{"formula": "La2Sn2O7", "sg": "P21/c", "xc": "HSE06", "calculated energy gap [eV]": 3.6, "expt.": "La2Sn2O7 (cubic, Fd-3m): optical gap = 3.93 eV (hydrothermal powder, 13 nm crystallites, from absorption edge, UV-vis diffuse reflectance)"}
{"formula": "K3BaNb4O12", "sg": "Im-3m", "xc": "r2SCAN", "calculated energy gap [eV]": 0.0}